Simulation summary

ordered Sc0.5Al0.5N (space group R-3m), ε_[11-20] = -0.8%, uniaxial by PBEsol (remark: without LO-TO splitting) -> top zone-centre optical mode 685 cm^-1
In3GaAlN5 (space group R3m), +3% biaxial strain in the (10-10) plane, other dimensions held by r2SCAN (remark: without LO-TO splitting) -> top zone-centre optical mode 719 cm^-1
CaIrRuGe2 (space group I-4m2) by HISS (remark: without LO-TO splitting) -> top zone-centre optical mode 287 cm^-1
Mn2P (space group I4/mcm), +1.2% shear strain between [001] and [110] by r2SCAN (remark: without LO-TO splitting) -> top zone-centre optical mode 502 cm^-1